{"compound": "triclinic MgZn₂In₂Se₆", "space_group": "P1", "system": "(100) plane strained biaxially by +1%", "method": "revPBE0", "calculated electronic band gap [eV]": 2.66}